Simulation summary

formula; space group; method; width of hyperbolic range [eV]; mean interband ε2 from 800 to 2500 nm
intermetallic CaCu₉Zn₂; #141; r2SCAN meta-GGA; 0.00; 52
Y4RhZn3; P4/mmm; r2SCAN meta-GGA; 0.00; 21
intermetallic Y₅PtAu₂; #55; r2SCAN meta-GGA; 0.00; 36
Ba₂ZnGa₄Ge₃ (barium zinc gallium germanide); #115; r2SCAN meta-GGA; 0.36; 31
intermetallic CaCuAu; #12; r2SCAN meta-GGA; 0.00; 27
intermetallic CaYAg₁₀; #47; r2SCAN meta-GGA; 0.00; 31
La₄AsTeSe₂; #10; r2SCAN+rVV10; 0.00; 11
intermetallic Mg₄Ga₃; #176; r2SCAN meta-GGA; 0.00; 109
intermetallic Fe₂Ni₅Al; #139; r2SCAN meta-GGA; 0.00; 39
Sc₃Zr₂N₄ (scandium zirconium nitride); #166; r2SCAN meta-GGA; 0.26; 25
Sc5MgNi4; P4/mmm; r2SCAN meta-GGA; 0.00; 19
intermetallic LaAu; #63; r2SCAN meta-GGA; 0.00; 36